DFT results

MS1 predicts that the (010) facet of Bi1 O8 Sb1 Sc2 in Cmmm (10.4 Å slab) has an electron affinity of 6.3 eV.

GAM predicts that the (0001) facet of Al1 V3 Zn3 in P63/m (10.9 Å slab) has a calculated band gap of 0.0 eV.

PET-OMat-S (machine-learned potential) gives ordered AgAl0.5Ga0.5ClBr3 in P1 an energy of formation of -1.0 eV per atom.

AM05 predicts that the (100) facet of La3 Ni1 in Pnma (3.5 Å slab) has a work function of 1.9 eV.